Simulation summary

Within r2SCAN+rVV10, an F atom (bonded to Ta, and to Ru of the surface; one of 3 alike) of intact adsorbed TaF5 on bare Ru(0001) (coverage 0.99 per nm²) is found to have an interatomic distance between bonded F and Ta atoms of 2.00 Å, a F–Ru(surf) bond length of 2.15 Å and a z − z(top heavy atom of the adsorbate-free surface) of 2.1 Å.